Simulation summary

| Formula | Symmetry | Method | Result |
|---|---|---|---|
| ZrBrCl2 | Amm2 | r2SCAN+rVV10 | magnitude of CQ(Br) 64.6 MHz; highest Br NQR frequency 35.6 MHz |
| NbS3Br | C2/m | r2SCAN+rVV10 | computed E_gap 0.0 eV |
| SrMgPd2Si2 | P-3m1 | r2SCAN meta-GGA | unscreened Drude plasma energy 5.39 eV; unscreened plasma energy (minimum over polarisation directions) 1.78 eV; energy of the lowest-lying plasmon 14.25 eV; plasmonic figure of merit −ε′/ε″ at 633 nm 0.50; solar energy absorption of an opaque layer 38 %; visible transmittance T_vis at a film thickness of 10 nm 50 % |
| GaAu2Ag3 | Pmm2 | r2SCAN meta-GGA | maximum ρλ over the transport axes 15.6 ×10⁻¹⁶ Ω m² |
| AuMn2Zr3 | P4/mmm | r2SCAN meta-GGA | avg. spin mag. moment per Mn (own + induced) 2.35 μB |
| VNb9O25 | I-4 | r2SCAN meta-GGA | conduction-band effective mass 1.70 mₑ |
| Rh2Mg4GeSi | P-6m2 | r2SCAN meta-GGA | bulk modulus 98 GPa |
| FeLuC2 | Amm2 | r2SCAN meta-GGA | unscreened Drude plasma energy 3.38 eV; unscreened plasma energy (minimum over polarisation directions) 2.58 eV; energy of the lowest-lying plasmon 17.97 eV; solar energy absorption of an opaque layer 57 %; visible transmittance T_vis at a film thickness of 10 nm 35 %; bandwidth of hyperbolic dispersion 0.00 eV |
| epsilon-Fe2N | P-31m | r2SCAN meta-GGA | Fe-3d N(EF) per eV per Fe atom 0.61; N-2p N(EF) per eV per N atom 0.092 |
| Co3Cs2S4 | Ibam | r2SCAN meta-GGA | Cs-site Vzz -6.09 ×10²¹ V/m²; EFG asymmetry parameter η at the Cs site 0.33; magnitude of CQ(Cs) 0.505 MHz; highest Cs NQR frequency 0.107 MHz; S-site Vzz -2.94 ×10²¹ V/m²; EFG asymmetry parameter η at the S site 0.37 |
| PdIr2Mg3La3 | P-62m | r2SCAN meta-GGA | plasma frequency 2.71 eV; RMS Fermi velocity 3.32 ×10⁵ m/s; figure of merit ρ0λ 24.6 ×10⁻¹⁶ Ω m²; smallest principal plasma frequency 2.33 eV; ωp,max 3.35 eV; resistivity–mean free path product along the best axis 15.6 ×10⁻¹⁶ Ω m² |
| VMgTlBr6 | C2 | r2SCAN+U+rVV10 | mean Tl Bader volume 32.5 Å^3; mean Mg Bader volume 5.9 Å^3; mean V Bader volume 10.4 Å^3; mean Br Bader volume 37.6 Å^3 |
| Sn3CaTe4 | Cmmm | r2SCAN+rVV10 | mean Ca Bader volume 15.0 Å^3; mean Sn Bader volume 25.8 Å^3; mean Te Bader volume 41.1 Å^3 |
| BaMg2Zr2O7 | I4/mmm | r2SCAN meta-GGA | V/N 13 Å3/atom |
| scheelite-type VSmO4 | - | r2SCAN meta-GGA | electron DOS effective mass 6.3 mₑ; effective density of states for electrons at T = 300 K 4e+20 cm⁻³; energy distance from the lowest conduction band to the next 0.00 eV; mh 3.1 mₑ; hole DOS effective mass 6.3 mₑ; NV (300 K) 4e+20 cm⁻³ |
| Pt2NiV | Pmmn | r2SCAN meta-GGA | 3d orbital population per V atom (occupied states) 3.8; normalized first moment of the occupied V 3d projected density of states about EF -2.56 eV; 3d orbital population per Ni atom (occupied states) 8.8; normalized first moment of the occupied Ni 3d projected density of states about EF -1.74 eV; 5d orbital population per Pt atom (occupied states) 8.9; normalized first moment of the occupied Pt 5d projected density of states about EF -4.26 eV |